Au4PbBi [F-43m] | PBEsol (remark: doubtful: it includes the strain energy of another functional's geometry) | enthalpy of formation -0.05 eV per atom
AlCu [R-3m], (0001) biaxial strain, ε = -1% | MACE-MPA-0 (machine-learned potential) | strain energy E_s 1.698 meV per atom | ⟨σ_∥⟩ (tension positive) -2.038 GPa
VCl2 [C2/m], (001) biaxial strain, ε = -2% | PBE+D3(BJ) (remark: doubtful) | effective mass of electrons 1.55 m0
CsScCl4 [P42/nmc] | PBEsol | hole eff. mass (directional harmonic avg.) 2.011 m0
LiAg7 [Fm-3m], sheared by +4.5% between the [001] and [110] axes | PBE+rVV10L | strain energy E_s 5.299 meV per atom | τ 2.233 GPa
Pb2HfTiO6 [I4/m] | PBE | enthalpy of formation -2.44 eV per atom
CdZnSi2O6 [R3] | HSE06@PBE | calculated electronic band gap 4.80 eV
Ta7CrN8 [P-3m1] | SevenNet-l3i5 (machine-learned potential) | B_0 303 GPa
InGaAl3N5 [R3m], -1% biaxial strain in the (0001) plane | PBE | a-axis length 3.184 Å | c lattice constant 39.94 Å | mass density 4.765 g/cm³ | mean nearest-neighbor separation 1.924 Å | shortest bond length from N to its first coordination sphere 1.869 Å | first-shell N bond distance (max.) 2.083 Å
ordered Sn0.25Ge0.75Se [Cm] | rev-vdW-DF2 | average volume per atom 25.2 Å3/atom
KCdWNbO6 [F-43m] | PBE | enthalpy of formation -2.03 eV per atom
Ru2Cu [Fm-3m], cell parameters taken from Al2Cu | PBE | N(E) within ~0.2 eV of E_F 1.749 states/eV per atom | mean carrier speed at the Fermi energy 3.128 10⁵ m/s